Within r2SCAN+rVV10, the band of the O-H stretch of weakly hydrogen-bonded OH bonded to Si (the higher in wavenumber of 2 such; 2 modes per cell) at the reacting site before the step O-H* + Hf(NEtMe)4 → O-Hf(NEtMe)3* + HNEtMe on low-cristobalite SiO₂(101) (single-silanol coverage: 4.9 nm⁻²) (slab model with a cell area of 1.6 nm²) is found to have an average interatomic distance in the bonds that stretch of 0.964 Å, a bond-parallel Cartesian force constant k∥ between the two bonded atoms of 48.9 eV/Å² and a H-bond length d(H···O) of 2.55 Å. The band of the N-H stretch of NH bonded to Hf and Si (one mode per cell) at the reacting site after the step N-H* + Hf(NEtMe)4 → N-Hf(NEtMe)3* + HNEtMe on Si(100)-(2×1) surface made up of H–Si–Si–NH₂ dimers with all NH₂ groups on one side of the row (slab model with a cell area of 1.2 nm²) was studied in rev-vdW-DF2 (remark: the product may have lower forms), where its average interatomic distance in the bonds that stretch equals 1.028 Å. The band of the Al-O stretch of O bonded to two Al and Ru (mixed with the bend of CH bonded to two C and Ru; one mode per cell) at the reacting site after the step O-H* + Ru(EtCp)2 → O-Ru(EtCp)* + EtCpH on hydroxylated α-Al₂O₃(0001) slab bearing 15.3 bridging OH per square nanometer of surface (slab model with a cell area of 1.4 nm²) was studied in PBEsol (remark: the product may have lower forms), where its average interatomic distance in the bonds that stretch equals 1.785 Å. Within rev-vdW-DF2, the band of the Hf-F stretch of F bonded to two Hf (mixed with the skeletal bend at Hf bonded to four F and three O; skeletal bend at Hf bonded to three F and four O; the lower in wavenumber of 2 such; 3 modes per cell) on fluorinated monoclinic HfO2(-111), with 18.3 F per nm² (slab model with a cell area of 1.3 nm²) is found to have an average interatomic distance in the bonds that stretch of 2.300 Å. Within PBEsol, the band of the antisymmetric C-H stretch of CH3 bonded to Al (2 modes per cell) at the reacting site after the step AlMe3 → AlMe2* + Me* on Mo(110) (clean) (slab model with a cell area of 1.1 nm²) (remark: the product may have lower forms) is found to have an average interatomic distance in the bonds that stretch of 1.104 Å. Within r2SCAN+rVV10, the band of the Mo-O stretch of O bonded to two Co and Mo (one mode per cell) at the reacting site after the step MoO2Cl2 → MoOCl2* + O* on bare Co(0001) (0.8 nm² cell) (remark: the product may have lower forms) is found to have an average interatomic distance in the bonds that stretch of 1.801 Å and a bond-parallel Cartesian force constant k∥ between the two bonded atoms of 24.8 eV/Å². Within rev-vdW-DF2, the band of the antisymmetric Si-C stretch of CH3 bonded to Si (mixed with the rock of CH3 bonded to Si; 2 modes per cell) at the reacting site after the step SiMe3(NMe2) → SiMe3* + NMe2* on Al(111) (clean) (slab model with a cell area of 1.1 nm²) (remark: the product may have lower forms) is found to have an average interatomic distance in the bonds that stretch of 1.896 Å. Within PBEsol, the band of the symmetric C-H stretch of CH2 bonded to C and three Ru (one mode per cell) at the reacting site after the step ZnEt2 → ZnEt* + Et* on Ru(0001) (clean) (slab model with a cell area of 1.0 nm²) (remark: the product may have lower forms) is found to have an average interatomic distance in the bonds that stretch of 1.186 Å. Within rev-vdW-DF2, the band of the O-H stretch of weakly hydrogen-bonded OH bonded to Ti (2 modes per cell) on hydroxylated anatase TiO₂(001) surface (4.7 terminal OH/nm²) (slab model with a cell area of 1.3 nm²) (remark: the real surface's full reconstruction is left out) is found to have an average interatomic distance in the bonds that stretch of 0.988 Å. The band of the antisymmetric Si-N stretch of NH bonded to two Si (2 modes per cell) at the reacting site before the step N-H* + MoCl5 → N-MoCl4* + HCl on β-Si3N4(0001) with 6.0 NH2 and 6.0 NH per nm² (1.5 nm² cell) was studied in r2SCAN+rVV10, where its average interatomic distance in the bonds that stretch equals 1.709 Å and its bond-parallel Cartesian force constant k∥ between the two bonded atoms equals 20.4 eV/Å². Within r2SCAN+rVV10, the band of the Ga-O stretch of O bonded to Al, Ga and In (mixed with the Al-O stretch of O bonded to Al, Ga and In; skeletal bend at In bonded to five O; one mode per cell) at the reacting site before the step O-H* + O-AlMe2* → (O)2AlMe* + CH4 (earlier: AlMe3 monomer binds at O-H and loses Me as CH4) on InGaZnO₄ (amorphous, surface OH: 6.9 nm⁻²) (slab model with a cell area of 1.2 nm²) (remark: one small patch, and a learned potential made the glass) is found to have an average interatomic distance in the bonds that stretch of 1.817 Å. The band of the antisymmetric B-H stretch of BH2 bonded to Si (one mode per cell) at the reacting site after the step BH3(g) → BH2* + H* (at the two atoms of one dimer (bare Si and bare Si)) on clean (001) surface of Si₀.₅Ge₀.₅, 2×1-reconstructed (slab model with a cell area of 2.5 nm²) was studied in rev-vdW-DF2 (remark: the product may have lower forms), where its average interatomic distance in the bonds that stretch equals 1.202 Å.